monoclinic HfO₂, space group P21/c, doped with strontium (3.12% of cation sites) and containing 1.56% compensating oxygen vacancies, +2% biaxial strain relative to the polar phase's (001) plane, lowest-energy orientation for this phase, one Hf₃₁SrO₆₃ SQS cell by DFT (PBEsol) (remark: not checked against measurements) => computed electronic band gap (counting any defect levels) 3.82 eV
(Sc, Mo) co-doped rutile TiO₂ with 2 Sc and 1 Mo on Ti sites in 8 formula units, lowest-energy ordering found, stress-free Imm2 structure by HSE06 on r²SCAN+rVV10 geometries (remark: not checked against measurements) => computed electronic band gap 3.39 eV
polar orthorhombic (Pca2_1) HfO₂, La on 3.12% of cation sites, Al on 3.12% of cation sites, compensating O vacancies on 1.56% of O sites, relaxed lattice parameters and positions (zero stress), one Hf₃₀LaAlO₆₃ SQS, no configurational averaging by DFT (LDA) (remark: not checked against measurements) => computed electronic band gap (counting any defect levels) 3.60 eV
wurtzite-type Al₀.₆₇Sc₀.₃₃N with lanthanum substituted on 16.7% of the cation sites, (0001) film, +1% epitaxial strain, one Al₂₄Sc₁₆La₈N₄₈ SQS supercell by DFT (r2SCAN) (remark: the same calculation in HSE06 missed its lab check) => computed electronic band gap (counting any defect levels) 2.46 eV
planar-constrained hexagonal h-GaN with 8.33% of the cations replaced by Lu, epitaxial constraint: wurtzite-phase (0001), biaxial strain +3%, single quasirandom configuration, Ga₄₄Lu₄N₄₈ by DFT (LDA) (remark: the same calculation in HSE06 missed its lab check) => computed electronic band gap (counting any defect levels) 1.66 eV
polar orthorhombic (Pca21) ZrO2 with Y on 3.12% of the cation sites, Ga on 3.12% of the cation sites and compensating vacancies on 1.56% of the O sites, stress-free, one quasi-random Zr30YGaO63 cell, uniform polarization reversal through the tetragonal structure by HSE06 on r²SCAN+rVV10 geometries => computed electronic band gap (at the transition state) 5.31 eV
m-phase Hf₀.₅Zr₀.₅O₂ (P21/c) with a silicon content of 9.38% of all cations, relaxed lattice parameters and positions (zero stress), one Zr₁₅Hf₁₄Si₃O₆₄ SQS, no configurational averaging by HSE06 on r²SCAN+rVV10 geometries (remark: not checked against measurements; the monoclinic phase is strongly distorted) => computed electronic band gap (counting any defect levels) 5.67 eV
polar orthorhombic (Pca21) ZrO2 with La on 6.25% of the cation sites and compensating vacancies on 1.56% of the O sites, (111) film at -2% biaxial strain, one quasi-random Zr30La2O63 cell by DFT (LDA) (remark: not checked against measurements) => computed electronic band gap (counting any defect levels) 3.53 eV
aluminum and phosphorus co-doped tetragonal-phase HfO₂ (P42/nmc), at 6.25% and 6.25% of cation sites, respectively, relaxed lattice parameters and positions (zero stress), one Hf₂₈Al₂P₂O₆₄ SQS, no configurational averaging by hybrid DFT (HSE06) (remark: not checked against measurements; the tetragonal cell is distorted, and is tetragonal only on average) => computed electronic band gap (counting any defect levels) 6.13 eV
tetragonal (P42/nmc) ZrO2 with Nd on 6.25% of the cation sites and compensating vacancies on 1.56% of the O sites, stress-free, one quasi-random Zr30Nd2O63 cell by DFT (r2SCAN) (remark: not checked against measurements; 4f levels left out) => computed electronic band gap (counting any defect levels) 4.45 eV
monoclinic ZrO₂, space group P21/c, doped with bismuth (12.5% of cation sites) and containing 3.12% compensating oxygen vacancies, relaxed lattice parameters and positions (zero stress), one Zr₂₈Bi₄O₆₂ SQS, no configurational averaging by hybrid DFT (HSE06) (remark: not checked against measurements) => computed electronic band gap (counting any defect levels) 3.69 eV
P42/nmc-phase ZrO₂ whose cation sites are 6.25% Ga and whose O sites are 1.56% vacant, the vacancies compensating the dopant, +1% biaxial strain relative to the polar phase's (001) plane, lowest-energy orientation for this phase, one Zr₃₀Ga₂O₆₃ SQS cell by DFT (r2SCAN) (remark: not checked against measurements; the tetragonal cell is distorted, and is tetragonal only on average) => computed electronic band gap (counting any defect levels) 4.28 eV
Zn/Ta co-substituted anatase TiO₂ with 1 Zn and 2 Ta on the Ti sublattice per 8 f.u., lowest-energy arrangement identified, zero stress, space group Cm (No. 8) by DD-PBE0 on r²SCAN+rVV10 geometries (remark: not checked against measurements) => computed electronic band gap 3.64 eV
polar orthorhombic (Pca21) Hf0.5Zr0.5O2 with Cr on 6.25% of the cation sites and compensating vacancies on 1.56% of the O sites, stress-free, one quasi-random Hf15Zr15Cr2O63 cell by DFT (PBEsol) (remark: not checked against measurements) => computed electronic band gap (counting any defect levels) 1.56 eV
4-layer stack of BN in Ab Ca Ab Ba stacking, bottom-up stacking notation, uppercase anions by HSE06 on r²SCAN+rVV10 geometries (remark: not checked against measurements) => computed electronic band gap 5.59 eV
ZrO₂:Be (Pca2₁, 3.12% cation-site substitution, 1.56% of O sites vacant for charge balance), (111) film, +2% epitaxial strain, one Zr₃₁BeO₆₃ SQS supercell by HSE06 on r²SCAN+rVV10 geometries (remark: not checked against measurements) => computed electronic band gap (counting any defect levels) 5.30 eV